{"formula": "silicon (Si)", "case": "defect pair of a substitutional zinc atom and a carbon interstitial, net spin 1 μB at charge -1 and 0 μB at charge -2, in a metastable form at charge -1", "xc": "DFT-HSE06", "remark": "the same atoms are lower as another defect; such barriers missed their lab check, and real ones can be far lower", "classical electron-capture energy barrier from the crossing of the configuration-coordinate curves, initial charge -1 [eV]": 0.00, "Marcus barrier height for electron trapping at the defect with charge -1 [eV]": 0.00, "Eb (Marcus), hole capture, q = -2 [eV]": 2.03}